Simulation summary

With MS2, we obtain for SnHgCuNaSSe3 (P1) (remark: doubtful: it includes the strain energy of another functional's geometry) a formation energy of -0.4 eV/atom.
With PBEsol, we obtain for AlCoFeTi (F-43m) a volume of 12 Å³/atom.
Calculations on MgPb2S2Se (P-3m1) with PET-OMAD-S (machine-learned potential) yield a shear modulus (Hill average) of 30.11 GPa, a Young's modulus (Hill average) of 76.93 GPa, an elastic constant C11 of 86.18 GPa, an elastic constant C12 of 36.26 GPa, an elastic constant C13 of 44.01 GPa and an elastic constant C33 of 100.8 GPa.
With r2SCAN, we obtain for AgBS2 (C2/m) (keeping the AgBSe2 lattice) a mean distance to the nearest neighbour of 2.060 Å and a mean distance from the S site to its first shell of neighbours of 1.964 Å.
With rVV10, we obtain for Nb4S3Se5 (P3m1) a density of states within about 0.4 eV of the Fermi level of 0.748 states/eV per atom.
Calculations on AlRu2P (P4/mmm) with HSE06 yield a density of states within about 0.2 eV of the Fermi level of 0.118 states/eV per atom.
Calculations on AlCr2Mo (Fm-3m) with PBEsol+DMFT yield a largest lasting moment of a d shell in the paramagnet of 1.157 μB, a largest instantaneous moment of a d shell of 2.326 μB and a mass enhancement of the quasiparticles of 2.295.
With PBEsol, we obtain for AgPdSr2P2 (P-6m2) a lowest optical phonon at the zone centre (negative if imaginary) of 75.46 cm⁻¹, a resistivity from phonons at 300 K (in the basal plane) of 11.32 μΩ cm, a resistivity from phonons at 300 K (along c) of 5178 μΩ cm, an electron-phonon coupling constant λ of 0.224 and an electrons' mean free path at 300 K of 19.01 nm.